Simulation summary

Within DD-PBE0 on HSE06 geometries, Fe on Ga's site next to Mg on Ga's site in β-Ga2O3 in C2/m (charge +1, spin 3/2, on the Ga site with 6 O at a mean 2.00 Å and the Ga site with 6 O at a mean 2.00 Å, about C1 symmetry, nucleus: Fe with 6 O at 1.75 to 1.98 Å, part of the defect and with the most spin) (remark: transition-metal guests' couplings missed their lab check; the ground state is unsure; the orbital term is left out, and may be large) is found to have an isotropic hyperfine constant a of iron-57 of -14.7 MHz and an anisotropic ⁵⁷Fe hyperfine coupling constant b (A∥ = a + 2b) of 0.45 MHz.